Simulation summary

Q: What does r²SCAN give for interstitial Cr diffusion in hexagonal GeO2 (path: the lowest for long-range travel along one line, charge +3) (remark: a rival form or path lies close; the supercell may bias an open shell's anisotropy; not checked against measurements)?
A: The ∂E_m/∂ε_biax in the (001) plane, tensile strain positive is -8 meV/%, the lowest (signed) strain coefficient of the migration energy among orientations, under uniaxial tension along [100] is -18 meV/% and the max. dE_m/dε over orientations (uniaxial stress ∥ [100], tensile ε > 0) is 16 meV/%.